First-principles data

Compound & Space group & System & Functional & Result \\
\hline
ScZr$_{2}$ & R-3m & spin-orbit: if heavy & isotropic Eliashberg theory in r2SCAN & superconducting temperature by isotropic Eliashberg theory 8.7 K \\
Co$_{2}$B & I4/mcm & - & r²SCAN & shear modulus 134 GPa; Young's modulus 346 GPa \\